[DFT (r2SCAN)] GePbCSn [P3m1]: mean density of states in a window of roughly ±0.2 eV centred on EF = 0.481 states/eV per atom, average Fermi velocity = 6.863 10⁵ m/s